hcp Ru (202̄1)[12̄10] symmetrical tilt grain boundary containing Ta, 1.39 solute atoms/nm²
functional: GGA-PBEsol
remark: the same calculation in r2SCAN missed its lab check
impurity segregation energy at its preferred segregation site, relative to its preferred site in bulk ruthenium (negative if bound): -0.57 eV